{"compound": "CrOCl (chromium(III) oxychloride)", "space_group": "Pmmn, #59", "system": "transition: Curie", "method": "r2SCAN+U+rVV10 fit to orders, Monte Carlo", "Curie temperature TC by total-energy mapping [K]": 55}